compound & space group & case & functional & remark & result \\
\hline
tetragonal Tl$_{2}$GaAlTe$_{4}$ & I-42m & (110) surface & r²SCAN & may be polar & surface energy σ 0.43 J m-2 \\
hexagonal NaBi$_{2}$ & P6/mmm & - & r²SCAN+rVV10 & - & V/N 30.6 Å³ per atom \\